{"compound": "Rb2AuCl", "space_group": "Fm-3m", "method": "PET-OMat-S (machine-learned potential)", "G_Hill [GPa]": 6.07, "Young's modulus E in the Hill approximation [GPa]": 15.78, "C11 [GPa]": 30.27, "C12 [GPa]": 4.62, "C44 [GPa]": 3.48, "Voigt-Reuss-Hill Poisson ratio ν_VRH": 0.300}
{"compound": "LiZnH3", "space_group": "R-3c", "method": "GGA-PBEsol", "G_Hill [GPa]": 18.11, "Young's modulus E in the Hill approximation [GPa]": 44.76, "highest Γ-point phonon frequency of the simulation cell [cm-1]": 1650, "Voigt-Reuss-Hill Poisson ratio ν_VRH": 0.236, "longitudinal acoustic velocity (polycrystalline average) [km/s]": 4.378, "transverse elastic wave velocity in the polycrystal [km/s]": 2.574}
{"compound": "GeSi7C8", "space_group": "P-4m2", "method": "PET-OMAD-S+D3(BJ) (machine-learned potential)", "G_Hill [GPa]": 169.9, "Young's modulus E in the Hill approximation [GPa]": 403.7, "C11 [GPa]": 478.7, "C12 [GPa]": 31.02, "C13 [GPa]": 138.6, "C33 [GPa]": 366.2}
{"compound": "Sc2S2O6ClF", "space_group": "Pm", "method": "SevenNet-l3i5+D3(BJ) (machine-learned potential)", "G_Hill [GPa]": 18.11, "Young's modulus E in the Hill approximation [GPa]": 46.89, "Voigt-Reuss-Hill Poisson ratio ν_VRH": 0.294, "longitudinal acoustic velocity (polycrystalline average) [km/s]": 4.835, "transverse elastic wave velocity in the polycrystal [km/s]": 2.611, "Debye characteristic temperature from elastic data [K]": 345.4}
{"compound": "In2Ga3Sb3As2", "space_group": "R3m", "method": "GGA-PBEsol", "G_Hill [GPa]": 26.72, "Young's modulus E in the Hill approximation [GPa]": 68.40, "C11 [GPa]": 89.65, "C12 [GPa]": 34.83, "C13 [GPa]": 28.87, "C33 [GPa]": 102.0}
{"compound": "IrRhCdIn", "space_group": "F-43m", "method": "PET-OMat-S (machine-learned potential)", "G_Hill [GPa]": 62.86, "Young's modulus E in the Hill approximation [GPa]": 166.1, "C11 [GPa]": 207.9, "C12 [GPa]": 128.7, "C44 [GPa]": 85.62, "Voigt-Reuss-Hill Poisson ratio ν_VRH": 0.322}
{"compound": "Al4NP3", "space_group": "R3m", "method": "GFN1-xTB (tight binding)", "G_Hill [GPa]": 34.72, "Young's modulus E in the Hill approximation [GPa]": 89.84, "C11 [GPa]": 126.0, "C12 [GPa]": 52.68, "C13 [GPa]": 39.86, "C33 [GPa]": 137.2}
{"compound": "Ag2SiTe3", "space_group": "Imm2", "method": "PET-OMat-S (machine-learned potential)", "G_Hill [GPa]": 12.71, "Young's modulus E in the Hill approximation [GPa]": 34.41, "Voigt-Reuss-Hill Poisson ratio ν_VRH": 0.353, "longitudinal acoustic velocity (polycrystalline average) [km/s]": 3.183, "transverse elastic wave velocity in the polycrystal [km/s]": 1.516, "Debye characteristic temperature from elastic data [K]": 161.0}
{"compound": "LaIrC2", "space_group": "Cmcm", "method": "GGA-PBEsol", "G_Hill [GPa]": 96.92, "Young's modulus E in the Hill approximation [GPa]": 247.2, "Voigt-Reuss-Hill Poisson ratio ν_VRH": 0.275, "longitudinal acoustic velocity (polycrystalline average) [km/s]": 5.471, "transverse elastic wave velocity in the polycrystal [km/s]": 3.047, "Debye characteristic temperature from elastic data [K]": 417.9}
{"compound": "CsLaSe2O8", "space_group": "P-3m1", "method": "MACE-MPA-0 (machine-learned potential)", "G_Hill [GPa]": 9.90, "Young's modulus E in the Hill approximation [GPa]": 26.24, "C11 [GPa]": 47.48, "C12 [GPa]": 26.44, "C13 [GPa]": 14.21, "C33 [GPa]": 31.10}
{"compound": "K2PbSnAs2", "space_group": "P3m1", "method": "PET-OMat-S (machine-learned potential)", "G_Hill [GPa]": 11.87, "Young's modulus E in the Hill approximation [GPa]": 29.91, "C11 [GPa]": 40.96, "C12 [GPa]": 14.82, "C13 [GPa]": 12.57, "C33 [GPa]": 28.76}
{"compound": "Ta2Mo", "space_group": "Fmmm", "method": "PET-OMat-S (machine-learned potential)", "G_Hill [GPa]": 52.32, "Young's modulus E in the Hill approximation [GPa]": 144.6, "Voigt-Reuss-Hill Poisson ratio ν_VRH": 0.382, "longitudinal acoustic velocity (polycrystalline average) [km/s]": 4.334, "transverse elastic wave velocity in the polycrystal [km/s]": 1.894, "Debye characteristic temperature from elastic data [K]": 245.8}
{"compound": "NaAgS", "space_group": "F-43m", "method": "PET-OMAD-S (machine-learned potential)", "G_Hill [GPa]": 15.30, "Young's modulus E in the Hill approximation [GPa]": 41.07, "C11 [GPa]": 65.59, "C12 [GPa]": 32.11, "C44 [GPa]": 14.41, "Voigt-Reuss-Hill Poisson ratio ν_VRH": 0.342}
{"compound": "AuAgSn", "space_group": "P4/nmm", "method": "PET-OMAD-S (machine-learned potential)", "G_Hill [GPa]": 10.29, "Young's modulus E in the Hill approximation [GPa]": 29.72, "C11 [GPa]": 95.97, "C12 [GPa]": 95.21, "C13 [GPa]": 74.63, "C33 [GPa]": 120.9}
{"compound": "NiIn2", "space_group": "P4/mmm", "method": "PET-OMat-S (machine-learned potential)", "G_Hill [GPa]": 30.38, "Young's modulus E in the Hill approximation [GPa]": 80.16, "C11 [GPa]": 125.4, "C12 [GPa]": 34.80, "C13 [GPa]": 53.05, "C33 [GPa]": 136.8}
{"compound": "ZrCu2Zn", "space_group": "Fm-3m", "method": "PET-OMAD-S (machine-learned potential)", "G_Hill [GPa]": 33.92, "Young's modulus E in the Hill approximation [GPa]": 93.47, "C11 [GPa]": 154.1, "C12 [GPa]": 114.0, "C44 [GPa]": 48.18, "Voigt-Reuss-Hill Poisson ratio ν_VRH": 0.378}
{"compound": "HfZr7Si4", "space_group": "Amm2", "method": "PET-MAD-S 1.6 (machine-learned potential)", "G_Hill [GPa]": 77.09, "Young's modulus E in the Hill approximation [GPa]": 187.9, "highest Γ-point phonon frequency of the simulation cell [cm-1]": 318.0, "E_mix (ref. Hf2Si and Zr2Si, both I4/mcm) [meV atom⁻¹]": 0.962, "Voigt-Reuss-Hill Poisson ratio ν_VRH": 0.219, "longitudinal acoustic velocity (polycrystalline average) [km/s]": 5.690}
{"compound": "AgY2", "space_group": "P4/mmm", "method": "PET-MAD-S 1.6 (machine-learned potential)", "G_Hill [GPa]": 24.55, "Young's modulus E in the Hill approximation [GPa]": 63.41, "C11 [GPa]": 78.05, "C12 [GPa]": 35.80, "C13 [GPa]": 38.32, "C33 [GPa]": 75.36}
{"compound": "Sr2LuAgF8", "space_group": "I4/mmm", "method": "PET-MAD-S 1.6+D3(BJ) (machine-learned potential)", "G_Hill [GPa]": 37.39, "Young's modulus E in the Hill approximation [GPa]": 97.59, "C11 [GPa]": 128.8, "C12 [GPa]": 62.04, "C13 [GPa]": 52.89, "C33 [GPa]": 158.4}
{"compound": "TiSiC2", "space_group": "P-4m2", "method": "PET-MAD-S 1.6 (machine-learned potential)", "G_Hill [GPa]": 81.06, "Young's modulus E in the Hill approximation [GPa]": 212.8, "C11 [GPa]": 356.7, "C12 [GPa]": 71.13, "C13 [GPa]": 142.3, "C33 [GPa]": 275.6}
{"compound": "SrSc2HfO6", "space_group": "R3", "method": "GGA-PBEsol", "G_Hill [GPa]": 69.40, "Young's modulus E in the Hill approximation [GPa]": 180.8, "C11 [GPa]": 281.9, "C12 [GPa]": 133.6, "C13 [GPa]": 90.92}
{"compound": "Y2ScCu2AgO6", "space_group": "C2", "method": "GGA-PBEsol", "G_Hill [GPa]": 36.99, "Young's modulus E in the Hill approximation [GPa]": 101.3, "highest Γ-point phonon frequency of the simulation cell [cm-1]": 657.9, "E_mix (ref. Y2ScCu3O6 and Y2ScAg3O6, both C2/m) [meV atom⁻¹]": 12.97, "Voigt-Reuss-Hill Poisson ratio ν_VRH": 0.369, "longitudinal acoustic velocity (polycrystalline average) [km/s]": 5.825}
{"compound": "LaSrMg4", "space_group": "F-43m", "method": "MACE-MPA-0 (machine-learned potential)", "G_Hill [GPa]": 18.87, "Young's modulus E in the Hill approximation [GPa]": 46.21, "C11 [GPa]": 52.20, "C12 [GPa]": 15.85, "C44 [GPa]": 19.34, "Voigt-Reuss-Hill Poisson ratio ν_VRH": 0.225}
{"compound": "Sr2CuSi", "space_group": "R3m", "method": "MACE-MPA-0 (machine-learned potential)", "G_Hill [GPa]": 13.73, "Young's modulus E in the Hill approximation [GPa]": 35.02, "C11 [GPa]": 64.37, "C12 [GPa]": 14.30, "C13 [GPa]": 13.05, "C33 [GPa]": 34.67}
{"compound": "KBa2BiO5", "space_group": "Immm", "method": "MACE-MPA-0 (machine-learned potential)", "G_Hill [GPa]": 28.76, "Young's modulus E in the Hill approximation [GPa]": 75.26, "Voigt-Reuss-Hill Poisson ratio ν_VRH": 0.308, "longitudinal acoustic velocity (polycrystalline average) [km/s]": 4.308, "transverse elastic wave velocity in the polycrystal [km/s]": 2.267, "Debye characteristic temperature from elastic data [K]": 278.6}
{"compound": "HgCuSe2", "space_group": "P3m1", "method": "PET-OMAD-S (machine-learned potential)", "G_Hill [GPa]": 12.08, "Young's modulus E in the Hill approximation [GPa]": 33.95, "C11 [GPa]": 70.48, "C12 [GPa]": 49.47, "C13 [GPa]": 50.26, "C33 [GPa]": 106.0}
{"compound": "Cd2V2O7", "space_group": "C2/m", "method": "GGA-PBEsol", "G_Hill [GPa]": 27.98, "Young's modulus E in the Hill approximation [GPa]": 76.34, "Voigt-Reuss-Hill Poisson ratio ν_VRH": 0.364, "longitudinal acoustic velocity (polycrystalline average) [km/s]": 5.271, "transverse elastic wave velocity in the polycrystal [km/s]": 2.436}
{"compound": "YIn4N5", "space_group": "I-4m2", "method": "PET-MAD-S 1.6 (machine-learned potential)", "G_Hill [GPa]": 46.44, "Young's modulus E in the Hill approximation [GPa]": 124.5, "C11 [GPa]": 220.4, "C12 [GPa]": 60.69, "C13 [GPa]": 112.5, "C33 [GPa]": 159.5}
{"compound": "HfNb2N", "space_group": "P4/nmm", "method": "PET-MAD-S 1.6 (machine-learned potential)", "G_Hill [GPa]": 57.18, "Young's modulus E in the Hill approximation [GPa]": 153.4, "C11 [GPa]": 270.6, "C12 [GPa]": 110.6, "C13 [GPa]": 119.2, "C33 [GPa]": 220.4}
{"compound": "LiSr2BiO", "space_group": "P4/mmm", "method": "SevenNet-0+D3(BJ) (machine-learned potential)", "G_Hill [GPa]": 26.73, "Young's modulus E in the Hill approximation [GPa]": 67.88, "C11 [GPa]": 99.27, "C12 [GPa]": 26.68, "C13 [GPa]": 37.13, "C33 [GPa]": 54.82}
{"compound": "Na2Mg2AsSb", "space_group": "P4mm", "method": "PET-MAD-S 1.6 (machine-learned potential)", "G_Hill [GPa]": 22.94, "Young's modulus E in the Hill approximation [GPa]": 55.82, "C11 [GPa]": 75.56, "C12 [GPa]": 4.71, "C13 [GPa]": 16.53, "C33 [GPa]": 68.75}
{"compound": "BeCdSe2", "space_group": "Pmc21", "method": "PET-OMAD-S (machine-learned potential)", "G_Hill [GPa]": 26.75, "Young's modulus E in the Hill approximation [GPa]": 70.00, "Voigt-Reuss-Hill Poisson ratio ν_VRH": 0.308, "longitudinal acoustic velocity (polycrystalline average) [km/s]": 4.270, "transverse elastic wave velocity in the polycrystal [km/s]": 2.247, "Debye characteristic temperature from elastic data [K]": 267.4}